Simulation summary

| compound | case | theory | remark | BE(Zr 3d5/2) relative to E_vac of the surface prior to adsorption (single-line experimental calibration) [eV] |
|---|---|---|---|---|
| (1̄11)-oriented monoclinic ZrO₂ after surface hydroxylation (4.5 × 10¹⁴ OH/cm² in bridging sites) | surface Zr atom (bonded to 6 O, and to O of the adsorbate; 1.7 Å below the adsorbate-free surface's top heavy atom) beside intact adsorbed acetone, adsorbed at a surface density of 0.75 × 10¹⁴ per cm² | PBEsol ΔSCF on r²SCAN+rVV10 geometries | its lab check passed, but had no case like this; its calibration, in a metal, may not carry over; a bond of the surface opens; less sure for a transition metal in a compound | 185.66 |